{"formula": "SnInF3", "sg": "Cm", "case": "electrons", "xc": "r2SCAN + SOC", "highest power factor over relaxation time (300 K) [×10¹⁰ W/(m K² s)]": 20, "highest power factor over relaxation time (600 K) [×10¹⁰ W/(m K² s)]": 51, "highest power factor over relaxation time (900 K) [×10¹⁰ W/(m K² s)]": 80}
{"formula": "In2Te3", "sg": "I4_1md", "xc": "r2SCAN+rVV10", "highest phonon frequency [cm-1]": 209, "highest longitudinal phonon frequency at gamma [cm-1]": 209, "mean phonon frequency [cm-1]": 103, "Debye temperature of the mean phonon frequency [K]": 198, "widest phonon gap [cm-1]": 14, "zero point energy [meV/atom]": 19.2, "experiment": "In2Te3 (α, F-43m): Debye temperature 159 K (polycrystal, from elastic constants, sound velocities)"}
{"formula": "SnZnAs2", "sg": "P-4m2", "case": "at a temperature of 600 K", "xc": "r2SCAN+rVV10", "median free path (heat carriers) [nm]": 99, "median speed (heat carriers) [km/s]": 2.4, "median lifetime (heat carriers) [ps]": 39}
{"formula": "RuBi12O20", "sg": "I23", "xc": "DFT (r2SCAN)", "volume [Å³/atom]": 16}